Si-III by DFT-HSE06 → calculated HOMO-LUMO gap 0.000 eV
triclinic Ga$_{6}$PAs$_{3}$Sb$_{2}$ (space group P1), neutral antisite Ga on the As sublattice (site 3 of 3), 24 atoms/cell by DFT (LDA) → calculated HOMO-LUMO gap 0.000 eV
Si3Ge2Sn (space group Imm2), neutral Si vacancy (site 3 of 3), 30-atom cell by DFT-PBEsol → calculated HOMO-LUMO gap 0.000 eV
tetragonal ordered Mo$_{0.5}$W$_{0.5}$O$_{3}$ (space group P4mm), (001) biaxial strain, ε$_{∥}$ = +1.5% by DFT-PBEsol → calculated HOMO-LUMO gap 0.149 eV
rhombohedral ordered RuGe$_{0.75}$Si$_{0.25}$ (space group R3) by DFT (LDA) → calculated HOMO-LUMO gap 0.143 eV
tetragonal Sn$_{2}$PbZn$_{3}$P$_{6}$ (space group P-4m2), substitutional S impurity at the P site (site 2 of 3), 1/12 substitution by PBE+D3(BJ) → calculated HOMO-LUMO gap 0.000 eV
Si2GeSn (space group R3m) by WC → calculated HOMO-LUMO gap 0.000 eV
Sn3PtSe8 (space group P2/m), neutral Pt interstitial, 24-atom cell by PBE+D3(BJ) → calculated HOMO-LUMO gap 0.101 eV